Hg2AsF6 in I4/mmm, no. 139 by r²SCAN+rVV10 => formation enthalpy -1.74 eV per atom
Sn7Al2Pt3Lu4Dy6Ce2O42 in P-3m1, no. 164 by r²SCAN (remark: 4f levels left out) => calculated band-gap energy 0.37 eV
hafnium tungsten oxide HfW3O8 in P3m1, no. 156, temperature: 300, grain: 50, mass of: Hf, mass: 47.9 by Boltzmann equation in r²SCAN+U, with Hf's mass set to 47.9 => κl,avg (grain size 50 nm, T = 300 K, BTE/r2SCAN+U, mass of one species changed) 6.43 W m-1 K-1
Ag3SbTe4 in I-42m, no. 121, (110) face by r²SCAN (remark: perhaps lowered by a distortion) => surface energy σ 0.24 J/m^2
HBO2 (metaboric acid) in P21, no. 4 by r²SCAN => max. k_t² 7.4 %, highest longitudinal piezoelectric charge constant 6.0 pC/N, e33,max 0.91 C/m², maximum e31,f 0.84 C/m², highest longitudinal piezoelectric g constant 86.6 mV m/N, max. harvester FoM e31,f²/ε 13.0 GPa
lanthanum tin telluride La2SnTe in P4/mmm, no. 123, spin-orbit: if heavy by the bands' velocities (r²SCAN, with PBEsol's spin-orbit correction) => plasma energy ħω_p (r2SCAN) 1.96 eV
BeF2 in P42/nmc by HSE06 => calculated band-gap energy 11.22 eV
LuBO3 (lutetium borate) in Imma, no. 74, (121) face by r²SCAN (remark: perhaps lowered by a distortion) => surface energy σ 0.12 J/m^2
La2AsCl2 in R-3m, no. 166, gap: HSE06, wavelength: 193, period: 100, width: 30, height: 150 by Meep, on r²SCAN => WGP extinction ratio at 193 nm 36.6 dB, wire-grid transmission for the passed polarisation at 193 nm 27 %
Al2GaZnRbP4 in R3m, no. 160, temperature: 300 by Boltzmann equation in PET-MAD, on a structure that the potential relaxed and DFT didn't => mean lattice thermal conductivity κL at room temperature (BTE, machine learning potential) 8.89 W m-1 K-1, phonon thermal conductivity in the direction of highest conductivity at room temperature from Boltzmann transport calculations with an ML potential 12.50 W m-1 K-1, smallest principal value of the MLIP-based BTE lattice thermal conductivity tensor at room temperature 1.69 W m-1 K-1, highest-to-lowest directional ratio of lattice thermal conductivity κl at room temperature obtained by solving the BTE with a machine learning potential (MLP) 7.41, isotropic average of κl at room temperature in the absence of isotopic disorder (MLFF-based Boltzmann transport calculation) 9.08 W m-1 K-1, mode-averaged relative phonon linewidth ⟨Γ/ω⟩ (MLFF + BTE, 300 K) 0.94 %
LiVS2 (lithium vanadium disulfide) in P63/mmc, no. 194, temperature: 300, mass of: Li, mass: 23.0 by Boltzmann equation in r²SCAN, with Li's mass set to 23 (remark: without scattering by spins) => directionally averaged κL at room temperature from the r2SCAN phonon BTE with one element's mass altered 7.00 W m-1 K-1, maximum directional κL at room temperature from the r2SCAN phonon Boltzmann transport equation with one element's mass modified 8.98 W m-1 K-1, smallest principal component of the lattice thermal conductivity tensor at room temperature from the Boltzmann transport equation with r²SCAN and a modified mass for one element 3.04 W m-1 K-1, κL,max/κL,min at room temperature (r²SCAN, BTE, mass of one element modified) 2.96, orientationally averaged lattice thermal conductivity κl at room temperature with monoisotopic elements and mass substitution on one species (Peierls–Boltzmann equation, r2SCAN) 7.18 W m-1 K-1, BTE-calculated LTC along the a axis at room temperature using r2SCAN with one element assigned a different mass 8.98 W m-1 K-1
SnTe2 (tin ditelluride) in P-3m1, no. 164, (01-12) face by r²SCAN+rVV10 => work function Φ 5.29 eV